DFT results

Task: estimate the DFT (PBEsol) result for CsCdSbCl$_{6}$ (#149).
Answer: E$_{f}$ -1.28 eV atom⁻¹

Q: What does DFT (r2SCAN) give for B6P2AsSb3 (P3m1) (-1.6% biaxial strain in the (10-10) plane)?
A: The calculated bandgap energy is 0.00 eV.

Task: estimate the DFT (r2SCAN) result for ZnO (#160) (+1.5% axial strain in the [0001] direction).
Answer: cell parameter a 3.221 angstrom, c lattice constant 23.93 angstrom, mass density 5.654 g/cc, average nearest-neighbor distance 1.978 angstrom, d$_{min}$(Zn–first shell) 1.978 angstrom and distance from Zn to its farthest first-shell neighbor 1.988 angstrom
Measurements on unstrained ZnO (zincite, P63mc) find a density of 5.675 g/cm³ (298 K, theoretical, from X-ray diffraction).

Task: estimate the DFT (PBEsol) result for ScZr$_{2}$Mg (#119).
Answer: mean density of states in a window of roughly ±0.2 eV centred on E$_{F}$ 1.169 states/eV per atom, average Fermi velocity 2.459 10⁵ m/s, Hill-averaged shear modulus G$_{H}$ 37.62 GPa, Hill Young's modulus E$_{H}$ 96.42 GPa, elastic tensor component C$_{11}$ 106.8 GPa and elastic tensor component C$_{12}$ 55.86 GPa